First-principles data

With r2SCAN+rVV10, we obtain for Bi2Mn2Se5 [No. 164] a Se p character of the valence band edge of 76 %.